First-principles data

Compound; Space group; Functional; Result
PdAu2; R-3m; DFT-r2SCAN; "bare intraband plasma frequency ħω_p 6.61 eV; plasmonic quality factor −ε1/ε2 at 633 nm 0.67; total solar absorptance of an opaque surface 31 %; T_lum (film thickness 10 nm) 30 %; width of the photon-energy range with hyperbolic dispersion 0.00 eV; avg. Im ε_inter for λ from 800 to 2500 nm 30"
SmPt2Ge2; P4/nmm; DFT-r2SCAN; "bare intraband plasma frequency ħω_p 4.77 eV; unscreened plasma energy (minimum over polarisation directions) 3.03 eV; lowest plasmon frequency 16.77 eV; plasmonic quality factor −ε1/ε2 at 633 nm 0.34; total solar absorptance of an opaque surface 42 %; T_lum (film thickness 10 nm) 41 %"